Calculated properties

Within RPBE//r²SCAN+rVV10, the reaction Al(CH3)* + F* + CH4(g) → Al(CH3)2* + HF(g) at a top Al atom (originally bonded to 2 O and 2 F) on amorphous Al2O3 with 7.2 F per nm² (1.11 nm² cell) (remark: not checked against measurements; a state may be metastable; one patch of a glass that a learned potential made; the surface is metastable, as it has a lower form) is found to have an energy change on ligand uptake of 2.15 eV.
the gas-phase dissociative electron attachment e⁻ + ZrCl(NH2)3 → ZrCl(NH2)2 + NH2⁻ was studied in ωB97M-V//ωB97X-D3(BJ) (remark: not checked against measurements), where its 0 K thermochemical limit for the reaction equals 3.59 eV.
Within HSE, oxygen interstitial (O_i) in a-InGaZnO4 quenched at a rate of 3 K/ps (at a site where it rests at charge 0 as a peroxide ion, with O bonded to Ga at 1.98 Å, In at 2.13 Å, and O bonded to Zn at 2.01 Å, In at 2.23 Å) (remark: a learned potential made the glass; not checked against measurements, and a related check on crystals missed; the RPA puts such levels lower in energy; one site in one model) is found to have a (0/2-) charge transition level below the CBM of 0.97 eV.
Within rev-vdW-DF2, CH3OH* + Br* → CH3O* + HBr* on Mo(110) predosed to 5.3 Br per nm² (1.12 nm² cell) (remark: not checked against measurements; the layer rearranges into a higher form than its reference, and a lower one may exist) is found to have a reaction energy with each species adsorbed separately of 0.75 eV.
gaseous GeEt3Cl⁻ (doublet, anion of: chlorotriethylgermane) was studied in ωB97X-D3(BJ) (remark: the ion is at best metastable), where its highest Hirshfeld spin population on one ethyl ligand equals 0.17 and its Cl Hirshfeld spin population equals 0.16.
The Ti interstitial (Ti_{i}) in m-HfO2 (charge -1, spin 1/2, about C1 symmetry, nucleus: Hf with 7 O at 2.03 to 2.25 Å, 5.15 Å from the atom with the most spin) was studied in HSE (remark: hardly checked against measurements for such a metal; the orbital term is left out, and may be large; the isotropic part lacks core polarization), where its Hf-177 isotropic HFCC equals 14.6 MHz and its dipolar ¹⁷⁷Hf hyperfine coupling constant T (A∥ = a_iso + 2T) equals 0.43 MHz.
Rh on Si's site in diamond cubic Si (Fd-3m) (in its lowest form at each charge) was studied in DD-r²SCAN (remark: the spin is unsure), where its lowest eigenvalue of the elastic dipole tensor in charge state -1, with the Fermi level at the VBM (positive for lattice expansion) equals -9.5 eV, its P2 (principal elastic dipole components ordered P1 ≤ P2 ≤ P3, positive = expansive), q = -1, EF = E_VBM equals -8.1 eV and its elastic dipole tensor, max. principal value (q = -1, EF at VBM, > 0 for expansion) equals 7.7 eV.
the gas-phase reaction Ti(NHMe)(NMe2)3 → Ti(NMe2)3 + NHMe was studied in PBE0-D3(BJ) (remark: not checked against measurements), where its bond-breaking enthalpy at 298 K equals 334.9 kJ/mol and its ΔS_rxn at 298 K and 1 bar equals 168 J/(mol K).
Within ωB97M-V with measured sublimation enthalpies and rev-vdW-DF2's formation energy of the solid, the reaction WOF4(g) + 5 SiH3N(CH3)2(g) → WSi2(s) + 5 CH3NCH2(g) + 2 SiF2(g) + SiO(g) + 10 H2(g) (remark: this method missed its lab check) is found to have a reaction enthalpy at 298 K of 5.95 eV.
Within rev-vdW-DF2//r²SCAN+rVV10, W(NtBu)2(NMe2)2 adsorbed on bare α-quartz SiO2(0001), closed by siloxane bridges (coverage 0.70 per nm², intact) (remark: not checked against measurements) is found to have an adsorption energy, defined as E(adsorbate/surface) − E(surface) − E(free adsorbate) of -0.64 eV.
The band of the C-H stretch of CH3 bonded to N (the highest in wavenumber of 5 such; one mode per cell) at the reacting site after the step Hf(NMe2)4 → Hf(NMe2)3* + NMe2* on clean (0001) surface of ruthenium (1.0 nm² cell) was studied in r²SCAN+rVV10 (remark: the product may have lower forms), where its ⟨d⟩ of the stretching bonds equals 1.090 Å and its bond-projected interatomic force constant in Cartesian coordinates equals 30.0 eV/Å².
The reaction Si-N + H2O → Si-OH + H-N of one molecule with one Si-N bond in hydrogenated silicon nitride glass (SiN:H, H atomic fraction 20%) represented by Si44N62H26 (at one 1.74 Å bond picked for a low transition state, with the attacked Si bonded to 4 N, and the leaving N to 1 H and 2 Si at angles of 115° and 124° to the bond) was studied in PBE0-D3(BJ) on r²SCAN+rVV10 geometries (remark: barely checked against measurements; the glass is a bond-switching model; probably about 0.2 eV too low, to judge by coupled cluster on molecules; next to no barrier is left with zero-point energy; the attacked bond doesn't fully break), where its E_act with respect to the molecule's most favorable state next to the bond equals 0.07 eV.